DFT results

We ran r2SCAN+rVV10 on Cs4Rb2BiAs in P-6m2 and found that its Cs 5p orbital occupancy per atom is 6.0, its DOS-weighted average of E − E_VBM over occupied Cs 5p states is -10.06 eV, its Rb 4p orbital occupancy per atom is 6.0, its DOS-weighted average of E − E_VBM over occupied Rb 4p states is -12.39 eV, its Bi 6s orbital occupancy per atom is 1.8 and its DOS-weighted average of E − E_VBM over occupied Bi 6s states is -8.96 eV. When Li4MnPtO6 in C2 is calculated with HSE06, the calculated lowest direct bandgap is 3.31 eV and the calculated band gap in the presence of spin-orbit coupling is 3.04 eV. We ran r²SCAN on VPd4Al in P4/mmm and found that its net spin moment is 0.0 Bohr magnetons per atom. We ran r2SCAN+rVV10 on TaTe2Br6 in P-1 and found that its conduction-band density-of-states effective mass is 3.4 m₀, its effective conduction band density of states (300 K) is 1.6e+20 cm^-3, its E_CB2 − E_CB1 is 0.69 eV, its hole effective mass mh* is 2.4 m₀, its DOS effective mass m*_DOS (holes) is 2.2 m₀ and its VB effective density of states at 300 K is 8.1e+19 cm^-3. When ScV2Al4 in I4/mmm is calculated with r²SCAN, the interband imaginary permittivity ε″ at 0.5 eV is 28, the interband imaginary permittivity ε″ at 0.75 eV is 23, the interband imaginary permittivity ε″ at 1 eV is 16, the interband imaginary permittivity ε″ at 1.25 eV is 22, the interband imaginary permittivity ε″ at 1.5 eV is 24 and the interband imaginary permittivity ε″ at 2 eV is 23. When Ba2AuBi5 in I4mm is calculated with r2SCAN+rVV10, the unscreened free-carrier plasma energy ħω_p is 4.52 eV, the smallest principal Drude plasma energy ħω_p is 3.29 eV, the lowest plasmon energy ħω_pl is 10.38 eV, the negative of the ratio of the real to the imaginary part of the permittivity at 633 nm is 0.72, the solar absorptance at zero transmittance is 34 % and the fraction of daylight transmitted by a 10-nm-thick film is 35 %. We ran r²SCAN on Sc3Cu8Zn in R3m and found that its ratio of absorption cross-section to particle volume for a small sphere suspended in water at wavelengths of 400 to 700 nm is 19 μm²/μm³ and its ratio of absorption cross-section to particle volume for a small sphere suspended in water at wavelengths of 700 to 1350 nm is 5.5 μm²/μm³. When Cs2Th2Se5 in Cmce is calculated with r2SCAN+rVV10, the abs(CQ) for Th is 536 MHz and the highest NQR transition frequency for Th is 158 MHz. When Ti4AlSn in C2/m is calculated with r²SCAN, the average Bader volume per Ti atom is 14.5 Å³, the average Bader volume per Al atom is 21.0 Å³ and the average Bader volume per Sn atom is 25.6 Å³. When DyCuSb2 in P4/nmm is calculated with r²SCAN, the lightness (L*) is 75, the a* coordinate in CIELAB color space is 1, the CIELAB b* (+ yellow, − blue) is 1 and the CIELAB chroma C* is 1. When BaPt2Sn2 in P4/nmm is calculated with r²SCAN, the calculated band gap in the presence of spin-orbit coupling is 0.00 eV. We ran r2SCAN+rVV10 on LiTlThCl6 in P-31c and found that its Cl 3p orbital occupancy per atom is 5.4 and its DOS-weighted average of E − E_VBM over occupied Cl 3p states is -1.92 eV.